How well do first-principles methods describe Pd5Al3 (Pbam)?

Density. Measurements give 9.073 g/cm³ (X-ray). Calculations give 8.91 g/cm³ with r2SCAN and 9.016 g/cm³ with PBEsol.